Calculated properties

PBEsol+SOC predicts that tetragonal Ce₂CoNiN (P4/mmm) has a net magnetic moment μ of 0.17 μB per atom.
r2SCAN meta-GGA gives trigonal Fe₃Co₄Si₂ (P3̄m1) a net magnetic moment μ of 1.48 μB per atom.
r²SCAN+D3(BJ) predicts that monoclinic C₂CuN₂Se₂ (C2/m) has a net magnetic moment μ of 0.10 μB per atom.
r2SCAN meta-GGA gives tetragonal FePt₄Zn (P4/mmm) ((001)-plane biaxial strain: -4.5%, cell clamped out of plane) a net magnetic moment μ of 0.62 μB per atom.
HSE12 predicts that tetragonal Fe₆InSb (P4/mmm) ((001)-plane biaxial strain: +1.2%) has a net magnetic moment μ of 2.25 μB per atom.
ωB97X gives K2MoOCl5 (I4mm) (-3% uniaxial strain along [100]) a net magnetic moment μ of 0.11 μB per atom.
DFT (PBEsol) gives Sc2FeZn4Ge2 (I4/mmm) (on the lattice of Sc2FeAl4Ge2) a net magnetic moment μ of 0.22 μB per atom.
r2SCAN meta-GGA predicts that α-TeVO4 (P21/c) (+1.5% biaxial strain in the (100) plane, other dimensions held) has a net magnetic moment μ of 0.17 μB per atom.
DFT (PBEsol) gives hexagonal HfNi₇ (P6̄m2) a net magnetic moment μ of 0.16 μB per atom.
HSE06 hybrid DFT predicts that monoclinic Mn₂GeCl₆ (C2/m) (using the Mn₂GeBr₆ cell parameters) has a net magnetic moment μ of 1.11 μB per atom.
HSE06 hybrid DFT gives tetragonal Mn₅Fe₂Ni₃ (P4/mmm) a net magnetic moment μ of 2.10 μB per atom.
PBEsol0 gives rhombohedral RuAgF₆ (R3̄) (+1.2% uniaxial strain parallel to [0001]) a net magnetic moment μ of 0.38 μB per atom.
optB86b-vdW gives monoclinic Ca₂Ag₂MnNi₇ (Pm) a net magnetic moment μ of 0.30 μB per atom.
DFT-LDA gives orthorhombic IrF₄ (Fdd2) (at 7.5 GPa) (remark: doubtful: the smearing may have much effect on the result) a net magnetic moment μ of 0.21 μB per atom.
DFT (PBEsol) predicts that tetragonal Ir₃Co₄Rh (P4mm) has a net magnetic moment μ of 0.71 μB per atom.
DFT (PBEsol) predicts that tetragonal Ag₂FeCuSb₂O₈ (P4̄) has a net magnetic moment μ of 0.36 μB per atom.